Calculated properties

## BaZn7S8 (P-4m2, no. 115)
r²SCAN results
net magnetic moment: 0.00 μB/atom

## Mg2BeC (P63/mmc, no. 194)
r²SCAN results
net magnetic moment: 0.00 μB/atom

## calcium hydride fluoride (CaHF) (Pnma, no. 62)
r²SCAN+rVV10 results
net magnetic moment: 0.00 μB/atom

## PbCN2 (C2/m)
r²SCAN+rVV10 results
net magnetic moment: 0.00 μB/atom

## Ti6C (P-3m1)
r²SCAN results
net magnetic moment: 0.00 μB/atom

## BaCeAg2O4 (C2/m, no. 12)
r²SCAN results
net magnetic moment: 0.00 μB/atom

## CsLaAg2Hg2 (P-3m1, no. 164)
r²SCAN results
net magnetic moment: 0.00 μB/atom

## LuAP perovskite
r²SCAN+rVV10 results
net magnetic moment: 0.00 μB/atom

## CsZrBrCl6 (P-1, no. 2)
r²SCAN+rVV10 results
net magnetic moment: 0.00 μB/atom

## Cu2Ge4SiSe7 (Imm2, no. 44)
r²SCAN results
net magnetic moment: 0.00 μB/atom

## HgBr (P-3m1)
r²SCAN+rVV10 results
net magnetic moment: 0.00 μB/atom

## NaSrP (P4/nmm, no. 129)
r²SCAN+rVV10 results
net magnetic moment: 0.00 μB/atom

## Ba2PtH2O2 (I4/mmm, no. 139)
r²SCAN results
net magnetic moment: 0.00 μB/atom

## Ni7Ga9 (P-3m1, no. 164)
r²SCAN results
net magnetic moment: 0.00 μB/atom

## Cs3TlF6 (P21/c, no. 14)
r²SCAN results
net magnetic moment: 0.00 μB/atom

## SbC2H2I3 (R-3m)
r²SCAN+D4 results
net magnetic moment: 0.00 μB/atom

## La2TeI2 (P-3m1)
r²SCAN+D4 results
net magnetic moment: 0.00 μB/atom

## Zn3Ge2Te5 (P3m1, no. 156)
r²SCAN+rVV10 results
net magnetic moment: 0.00 μB/atom

## GeSF2 (I-4m2, no. 119)
r²SCAN+D4 results
net magnetic moment: 0.00 μB/atom

## Li2SiO3 (Cmc21)
r²SCAN results
net magnetic moment: 0.00 μB/atom

## NaMgPO4 (Pnma)
r²SCAN+rVV10 results
net magnetic moment: 0.00 μB/atom

## BePdS2 (P42/mmc, no. 131)
HSE results
net magnetic moment: 0.00 μB/atom

## potassium selenide (K2Se) (Pnma, no. 62)
r²SCAN results
net magnetic moment: 0.00 μB/atom

## NaTlCl3 (R3, no. 146)
r²SCAN+rVV10 results
net magnetic moment: 0.00 μB/atom